First-principles data

Within r²SCAN, the (110) CsRb₃ surface [Fm-3m, #225] (4.0 Å thin film) (remark: doubtful: the k-mesh, or the interpolation on it, may be too coarse) is found to have a density of states within about 0.2 eV of the Fermi level of 0.810 states/eV per atom.
Within RPBE, a film, in (001) orientation, of WSi₂ (ca. 12 Å thick) is found to have a work function of 4.34 eV.
Within DFT-LDA, the (100) surface of HfSnO4 [Cmmm] (10.3 Å film) is found to have an ionization potential of 7.63 eV.
spinel CdAl₂O₄ was studied in DFT-LDA, where its volume equals 10.3 Å³/atom.
Within GGA-PBE, the (110) Si₂N₂O surface [Cmc2₁, #36] (9.4 Å thin film) is found to have a computed band gap of 3.55 eV.
the (11-20) Mg₄TeSe₃ surface [R3m, #160] (6.5 Å thin film) was studied in HSE, where its electron affinity equals 3.11 eV.
Within GGA-PBE, the (010) orthorhombic MgSiN₂ surface [Pna2₁, #33] (13.0 Å thin film) is found to have a surface energy of 1.93 J/m2.
Within GGA-PBEsol, In₃Ga₃P₂Sb₄ [P2, #3] is found to have a computed gap between filled and empty levels of 0.021 eV.